* tetragonal LaMg8 (I4/mmm, No. 139), (110) surface plane, 20.3-Å-thick slab: r2SCAN mean nearest-neighbor separation 3.140 Å, film thickness (nucleus to nucleus) 18.40 Å, separation of the closest pair of atoms 3.051 Å
* rhombohedral MnLa2MgO6 (R-3, No. 148), (11-20) surface plane, 5.5-Å-thick slab: HSE06 mean nearest-neighbor separation 1.949 Å, film thickness (nucleus to nucleus) 4.705 Å, separation of the closest pair of atoms 1.778 Å